Within DFT-PBEsol, Fe4 Ga4 Y3 (I-43m, #217) is found to have a formation energy of -0.36 eV/atom. Fe1 Sc1 Si2 Zr1 (C2/m, #12) was studied in hybrid DFT (HSE06), where its formation energy equals -0.62 eV/atom. As2 Mg2 Sr1 (P-3m1, #164) was studied in hybrid DFT (HSE06), where its formation energy equals -1.10 eV/atom. SrMgPtGa2 (Imm2) was studied in rev-vdW-DF2 (remark: doubtful: it includes the strain energy of another functional's geometry), where its formation energy equals -0.62 eV/atom. Al1 Ca1 Pt1 (Pbcm, #57) was studied in BEEF-vdW (remark: doubtful: it includes the strain energy of another functional's geometry), where its formation energy equals -0.91 eV/atom. Within r2SCAN+D3(BJ), Hf6 P3 S2 Se4 (C2/m, #12) is found to have a formation energy of -1.57 eV/atom. Within DFT-PBEsol, Al5 Ga1 P3 Sb3 (Pmm2, #25) is found to have a formation energy of -0.29 eV/atom. Within DFT (r2SCAN), As2 Ga1 In2 Sb1 (P-3m1, #164) is found to have a formation energy of -0.06 eV/atom. Within MACE-MPA-0 (machine-learned potential), Co2 Mg1 Sc1 (Cmcm, #63) is found to have a formation energy of -0.09 eV/atom. As9 S4 Se2 (P-1, #2) was studied in MS-B86bl (remark: doubtful: it includes the strain energy of another functional's geometry), where its formation energy equals 0.08 eV/atom. Within PET-OMAD-S (machine-learned potential), a nanosheet of P1 Te2 Ti2 (R-3m, #166) (1 monolayer) (remark: doubtful: it includes the strain energy of another functional's geometry) is found to have a formation energy of -0.95 eV/atom. Within r2SCAN+rVV10, a nanosheet of Ge2 S1 Sb4 Te7 (Pm, #6) (1 monolayer) is found to have a formation energy of -0.05 eV/atom. C2 Nb1 Sc1 (P63/mmc, #194) was studied in BLYP (remark: doubtful: it includes the strain energy of another functional's geometry), where its formation energy equals -0.71 eV/atom. Within DFT (r2SCAN), Co1 Ge1 Mn1 Ti1 (F-43m, #216) (remark: doubtful: it includes the strain energy of another functional's geometry) is found to have a formation energy of -0.35 eV/atom. Within r2SCAN+rVV10, NbW2S4Te2 (Cm) is found to have a formation energy of -0.78 eV/atom. Ge2 Sn1 (I41/amd, #141) was studied in MACE-MPA-0 (machine-learned potential), where its formation energy equals 0.06 eV/atom. Hg3 S4 Zn1 (Cm, #8) was studied in MACE-MPA-0 (machine-learned potential), where its formation energy equals -0.29 eV/atom. Within DFT (r2SCAN), Co6 Ir3 Rh1 Ru4 (Pm, #6) (remark: doubtful: it includes the strain energy of another functional's geometry) is found to have a formation energy of 0.09 eV/atom. Within PET-OMat-S (machine-learned potential), Fe2 Ni3 Pt4 (Fmm2, #42) is found to have a formation energy of -0.17 eV/atom. LiFeSn2O6 (R3) was studied in MS-B86bl, where its formation energy equals -1.51 eV/atom. Within DFT (LDA), Ca2AuGa (P4/mmm) (remark: doubtful: it includes the strain energy of another functional's geometry) is found to have a formation energy of -0.64 eV/atom. Within DFT (r2SCAN), CaCu2O4 (Pmna) is found to have a formation energy of -1.46 eV/atom. Within r2SCAN+D3(BJ)-ATM, MgHg4STe4 (I-4m2) is found to have a formation energy of -0.34 eV/atom. RhMn3Se8 (P-3m1) was studied in DFT-PBEsol (remark: doubtful: it includes the strain energy of another functional's geometry), where its formation energy equals -0.45 eV/atom.